Calculated properties

Within r2SCAN meta-GGA, a Ga atom (bonded to 5 O; to 4 O without the defect; 3.90 Å from the defect) at an O vacancy (charge 0; the missing O was bonded to 3 Ga; nearest metals Ga at 1.6 Å, Ga at 1.6 Å, Ga at 1.9 Å, Ga at 3.4 Å and Ga at 3.5 Å) in amorphous Ga2O3 (a-Ga2O3) (remark: not checked against measurements; a learned potential made the glass; with the core hole its sign may differ) is found to have a Ga 1s binding energy shift in the initial-state approximation, relative to the Ga mean in the pristine film of 0.20 eV and a Ga 1s binding energy shift in the initial-state approximation, relative to the same atom without the defect of -0.09 eV.
Within r2SCAN meta-GGA, a Ga atom (bonded to 4 O; 2.99 Å from the defect) at interstitial H (charge +1; as a hydroxyl; nearest metals Ga at 2.5 Å, Zn at 2.5 Å, Zn at 2.7 Å, Ga at 2.8 Å and Ga at 3.0 Å) in amorphous InGaZnO4 (a-InGaZnO4) (remark: not checked against measurements; a learned potential made the glass; includes a lasting rearrangement of the glass; without the cell's charged background, about 0.2 eV higher per unit of positive charge; with the core hole its sign may differ) is found to have a Ga 1s binding energy shift in the initial-state approximation, relative to the Ga mean in the pristine film of -0.06 eV and a Ga 1s binding energy shift in the initial-state approximation, relative to the same atom without the defect of 0.16 eV.
A Ga atom (bonded to 5 O; 3.27 Å from the defect) at interstitial H (charge -1; as H on metal; nearest metals Ga at 1.6 Å, Ga at 2.6 Å, Ga at 3.1 Å, Ga at 3.2 Å and Ga at 3.3 Å) in non-crystalline In-Ga oxide of metal composition In:Ga = 1:5 was studied in r2SCAN meta-GGA (remark: not checked against measurements; a learned potential made the glass; usually not the lowest form at this charge; without the cell's charged background, about 0.2 eV higher per unit of positive charge; with the core hole its sign may differ), where its Ga 1s binding energy shift in the initial-state approximation, relative to the Ga mean in the pristine film equals -0.51 eV and its Ga 1s binding energy shift in the initial-state approximation, relative to the same atom without the defect equals 0.02 eV.
A Ga atom (bonded to 4 O; 3.16 Å from the defect) at an O vacancy holding one H (charge -1; as H on metal; the missing O was bonded to 2 Ga and 2 Zn; nearest metals Ga at 1.5 Å, Ga at 1.6 Å, Zn at 1.9 Å, Zn at 2.4 Å and Zn at 2.9 Å) in non-crystalline Ga-Zn oxide of metal composition Ga:Zn = 1:1 was studied in r2SCAN meta-GGA (remark: not checked against measurements; a learned potential made the glass; metals trap two of the electrons, and in HSE06 such forms are almost never as stable as charge +1; without the cell's charged background, about 0.2 eV higher per unit of positive charge; with the core hole its sign may differ), where its Ga 1s binding energy shift in the initial-state approximation, relative to the Ga mean in the pristine film equals -0.15 eV and its Ga 1s binding energy shift in the initial-state approximation, relative to the same atom without the defect equals -0.05 eV.
Within r2SCAN meta-GGA, a Ga atom (bonded to 4 O; 3.56 Å from the defect) at interstitial H (charge +1; as a hydroxyl; nearest metals In at 2.7 Å, In at 2.7 Å, In at 2.7 Å, Ga at 3.0 Å and In at 3.3 Å) in non-crystalline In-Ga oxide of metal composition In:Ga = 1:1 (remark: not checked against measurements; a learned potential made the glass; without the cell's charged background, about 0.2 eV higher per unit of positive charge; with the core hole its sign may differ) is found to have a Ga 1s binding energy shift in the initial-state approximation, relative to the Ga mean in the pristine film of 0.06 eV and a Ga 1s binding energy shift in the initial-state approximation, relative to the same atom without the defect of 0.03 eV.
A Ga atom (bonded to 4 O; 3.43 Å from the defect) at an O vacancy holding one H (charge +1; as H on metal; the missing O was bonded to 1 In, 1 Ga and 2 Zn; nearest metals Ga at 1.7 Å, Zn at 2.1 Å, Zn at 2.3 Å, In at 2.8 Å and Ga at 3.5 Å) in In-Ga-Zn oxide (amorphous, 1:3:2 metal atomic ratio) was studied in r2SCAN meta-GGA (remark: not checked against measurements; a learned potential made the glass; without the cell's charged background, about 0.2 eV higher per unit of positive charge; with the core hole its sign may differ), where its Ga 1s binding energy shift in the initial-state approximation, relative to the Ga mean in the pristine film equals 0.01 eV and its Ga 1s binding energy shift in the initial-state approximation, relative to the same atom without the defect equals 0.03 eV.
Within r2SCAN meta-GGA, a Ga atom (bonded to 5 O; 3.80 Å from the defect) at interstitial H (charge -1; as H on metal; nearest metals Zn at 1.6 Å, Ga at 2.6 Å, Ga at 2.7 Å, Ga at 3.1 Å and Ga at 3.1 Å) in In-Ga-Zn oxide (amorphous, 2:3:1 metal atomic ratio) (remark: not checked against measurements; a learned potential made the glass; usually not the lowest form at this charge; without the cell's charged background, about 0.2 eV higher per unit of positive charge; with the core hole its sign may differ) is found to have a Ga 1s binding energy shift in the initial-state approximation, relative to the Ga mean in the pristine film of -0.17 eV and a Ga 1s binding energy shift in the initial-state approximation, relative to the same atom without the defect of -0.19 eV.
A Ga atom (bonded to 4 O; 3.31 Å from the defect) at interstitial H (charge -1; as H on metal; nearest metals Ga at 1.5 Å, Ga at 2.7 Å, In at 2.8 Å, Ga at 3.0 Å and Ga at 3.0 Å) in In-Ga-Zn oxide (amorphous, 1:2:1 metal atomic ratio) was studied in r2SCAN meta-GGA (remark: not checked against measurements; a learned potential made the glass; usually not the lowest form at this charge; includes a lasting rearrangement of the glass; without the cell's charged background, about 0.2 eV higher per unit of positive charge; with the core hole its sign may differ), where its Ga 1s binding energy shift in the initial-state approximation, relative to the Ga mean in the pristine film equals 0.15 eV and its Ga 1s binding energy shift in the initial-state approximation, relative to the same atom without the defect equals -0.01 eV.
Within r2SCAN meta-GGA, a Ga atom (bonded to 4 O; 3.28 Å from the defect) at an O vacancy holding one H (charge +1; as H on metal; the missing O was bonded to 4 In; nearest metals In at 2.1 Å, In at 2.2 Å, In at 2.3 Å, Ga at 3.3 Å and In at 3.6 Å) in amorphous In-Ga oxide (In:Ga = 1:2) (remark: not checked against measurements; a learned potential made the glass; without the cell's charged background, about 0.2 eV higher per unit of positive charge; with the core hole its sign may differ) is found to have a Ga 1s binding energy shift in the initial-state approximation, relative to the Ga mean in the pristine film of 0.24 eV and a Ga 1s binding energy shift in the initial-state approximation, relative to the same atom without the defect of 0.08 eV.
Within r2SCAN meta-GGA, a Ga atom (bonded to 4 O; 2.83 Å from the defect) at an O vacancy (charge +2; the missing O was bonded to 1 Ga and 3 Zn; nearest metals Zn at 2.0 Å, Zn at 2.5 Å, Zn at 2.7 Å, Ga at 2.8 Å and Ga at 3.1 Å) in amorphous In-Ga-Zn oxide (In:Ga:Zn = 1:3:6) (remark: not checked against measurements; a learned potential made the glass; includes a lasting rearrangement of the glass; without the cell's charged background, about 0.2 eV higher per unit of positive charge; with the core hole its sign may differ) is found to have a Ga 1s binding energy shift in the initial-state approximation, relative to the Ga mean in the pristine film of 0.51 eV and a Ga 1s binding energy shift in the initial-state approximation, relative to the same atom without the defect of 0.47 eV.
Within r2SCAN meta-GGA, a Ga atom (with a share of the trapped electrons; neighbours O at 1.92, 1.95 and 2.05 Å; nearest metal In at 2.72 Å; 3.22 Å from the defect) at interstitial H (charge -1; as a hydroxyl; nearest metals Zn at 2.6 Å, In at 2.7 Å, In at 2.8 Å, In at 3.0 Å and Ga at 3.2 Å) in In-Ga-Zn oxide (amorphous, 2:2:1 metal atomic ratio) (remark: not checked against measurements; a learned potential made the glass; metals trap two of the electrons, and in HSE06 such forms are almost never as stable as charge +1; includes a lasting rearrangement of the glass; without the cell's charged background, about 0.2 eV higher per unit of positive charge; with the core hole its sign may differ) is found to have a Ga 1s binding energy shift in the initial-state approximation, relative to the Ga mean in the pristine film of -0.02 eV and a Ga 1s binding energy shift in the initial-state approximation, relative to the same atom without the defect of -0.43 eV.
Within r2SCAN meta-GGA, a Ga atom (bonded to 4 O; 2.46 Å from the defect) at interstitial H (charge +1; as a hydroxyl; nearest metals Zn at 2.3 Å, Zn at 2.4 Å, Ga at 2.5 Å, Zn at 2.5 Å and Zn at 2.6 Å) in amorphous Ga-Zn oxide (Ga:Zn = 1:2) (remark: not checked against measurements; a learned potential made the glass; without the cell's charged background, about 0.2 eV higher per unit of positive charge; with the core hole its sign may differ) is found to have a Ga 1s binding energy shift in the initial-state approximation, relative to the Ga mean in the pristine film of 0.37 eV and a Ga 1s binding energy shift in the initial-state approximation, relative to the same atom without the defect of 0.14 eV.